DFT results

Formula & Symmetry & Method & L* & a* (CIELAB colour) & CIE b* & CIELAB chroma C* \\
\hline
La$_{4}$ON$_{3}$ & Pm$\bar{3}$m & r2SCAN & 49 & -2 & -2 & 3 \\